Crystal  Symmetry  System  Method  Remark  Surface energy [J/m2]
orthorhombic strontium tin oxide (001)  #62  5.7 Å thin film  HSE12s  doubtful: it includes the strain energy of another functional's geometry  1.13
Cd₅S₄Se (100)  #82  9.3 Å thin film  PET-MAD-S 1.6 (machine-learned potential)  -  0.77